Calculated properties

When the reaction SiH3CH3* → SiH2CH3* + H* on Si-terminated PtSi(011) (axes b < a < c) precovered with 4.4 PF3 per nm² (1.58 nm² of surface per periodic cell) is calculated with RPBE//rev-vdW-DF2 (remark: the layer rearranges into a lower form than its reference; the layer has a lower arrangement that the search missed; counts from the reactant's rearranged layer; the search may have missed a lower arrangement of the layer; the reactant is unbound in this method, so this means little), the activation barrier relative to the adsorbed reactant is 1.05 eV.

When the sulfur-titanium pair (S_O–Ti_Hf) in monoclinic HfO₂ [P2₁/c, monoclinic] (charge +4, at a 3-fold site of O, C1 symmetry, local vibrational mode: the 2nd highest of 2, mainly a stretch of O-S) is calculated with RPBE at r²SCAN's lattice (remark: its lab check passed, but had no case like this; may lie within the host's longitudinal optical band), the harmonic vibrational wavenumber is 831 1/cm.

When Br trapped at a vacancy of N in MoN [Pnma] (Br next to 6 Mo and 8 N, including the vacancy's formation, Br taken from Br2 gas, removed N referred to the pure element) is calculated with RPBE on rescaled r²SCAN geometries (remark: not checked against measurements; the defect's cell may have distorted, which slightly raises its energy), the solution energy without ZPE correction is 5.88 eV and the solution energy including r2SCAN zero-point energy is 5.93 eV.

When a beryllium substitutional on nitrogen (Be_N) in NTa [P-6m2, hexagonal] (chemical potentials bounded by the elemental phases or spontaneous vacancy formation, competing compounds not considered) is calculated with PBEsol on r²SCAN geometries (remark: not checked against measurements; may not be converged with the cell's size), the solution energy of Be under Ta-rich conditions, relative to bulk Be is 3.75 eV and the solution energy of Be under N-rich conditions, relative to bulk Be is 6.41 eV.

When neutral aqueous hydrolysis of SiF₃–OSi(OH)₃ (a cluster mimicking SiO₂) at the Si–O bond (4 additional explicit water molecules, pure water, associative mechanism) is calculated with ωB97M-V/SMD//B3LYP-D4 (remark: this method missed its lab check), the ΔG of the reactant complex vs. separated reactants (25 °C) is 9.9 kJ mol⁻¹, the G_rel of the 1st intermediate (adduct, T = 25 °C, referenced to separated reactants) is 5.1 kJ mol⁻¹, the G(TS2) − G(separated reactants) for H transfer at 25 °C is 8.2 kJ mol⁻¹, the Gibbs free energy of the second intermediate (adduct) relative to the separated reactants at 25 °C is 2.9 kJ mol⁻¹, the G(TS3, H transfer) − G(isolated reactants) at 25 °C is 26.0 kJ mol⁻¹ and the Gibbs free energy of the third intermediate (adduct) relative to the separated reactants at 25 °C is 19.0 kJ mol⁻¹.

When gas-phase negative ion formation via e⁻ + BCl₂(NiPr₂) → BCl(NiPr₂) + Cl⁻ is calculated with r²SCAN-D4//ωB97X-D3(BJ) (remark: not checked against measurements), the thermochemical threshold at 0 K is 1.31 eV.

We ran harmonic transition-state theory on optB88-vdW//rev-vdW-DF2 on the surface reaction SiH₄* → SiH₃* + H* on the (111) face of NiSi with mixed Ni–Si termination and 1.9 preadsorbed OCH(CH3)CH2N(CH3)2 per nm² (1.54 nm² cell, dmap: 1-dimethylamino-2-propoxide) (remark: the same calculation in rev-vdW-DF2 missed its lab check on clean surfaces' barriers; an adsorbed state may be short-lived; the layer has a lower arrangement that the search missed) and found that its log10(kf/s⁻¹) at 200 °C is 7.8, its log10(kf/s⁻¹) at 300 °C is 8.6 and its log10(kf/s⁻¹) at 400 °C is 9.2.

When an O atom (bonded to 2 In and 1 Ga at 1.83 to 2.20 Å) in amorphous 3:2:1 indium-gallium-zinc oxide (non-defective cell, melt-quench realization 3) is calculated with HSE06 on r²SCAN geometries (remark: such values missed their lab check; a learned potential made the glass), the ¹⁷O QCC (C_Q) is 4.08 MHz.